First-principles data

When VSiC2 (P3m1) is calculated with PBE, the volume is 11 A^3/atom.